Calculated properties

single Rh adatom at an A step (with a square microfacet) of Pt(111) | transition-state theory on r²SCAN+rVV10 with PBEsol's prefactor (remark: this method missed its lab check on barriers; functionals disagree on its spin; the slab's magnetism may be an artefact) | hop frequency per pathway along the bottom of the step at 25 °C: 0.31 s⁻¹ | hop frequency per pathway along the bottom of the step at 100 °C: 140 s⁻¹ | hop frequency per pathway along the bottom of the step at 250 °C: 150000 s⁻¹ | hop frequency per pathway along the bottom of the step at 400 °C: 7.2e+06 s⁻¹
α-cristobalite SiO2(101) with 4.9 single silanols per nm², band of the bend of OH bonded to Si (mixed with the Si-O stretch of OH bonded to Si; motion of the slab's own bonds; 2 modes per cell) at the reacting site before the step O-HfBr3* + H → O-HfBr2* + HBr (earlier: HfBr4 binds at O-H and loses Br as HBr), 1.6 nm² cell | DFT (PBEsol) (remark: such values missed their lab check in r2SCAN+rVV10; less sure, as it couples to atoms that were held) | harmonic band position averaged over modes with intensities as weights: 857 cm^-1